First-principles data

amorphous InGaZnO4 of low density (5.24 g/cm³), Ga atom (bonded to 3 O and 1 H; to 4 O without the defect; 1.74 Å from the defect) at an O vacancy holding two H (charge +2; as one H on metal and a hydroxyl; the missing O was bonded to 2 Ga and 2 Zn; nearest metals Ga at 1.8 Å, Ga at 1.9 Å, Zn at 2.6 Å, Zn at 3.4 Å and Zn at 3.6 Å) by r2SCAN (remark: such values missed their lab check; a learned potential made the glass; includes a lasting rearrangement of the glass) -> ⁷¹Ga NMR quadrupolar coupling parameter C_Q 23.5 MHz, EFG asymmetry parameter η 0.78